- Hf2ZrCo (space group #36): r2SCAN meta-GGA Hf–neighbour distance averaged over the 2 closest atoms 2.574 Å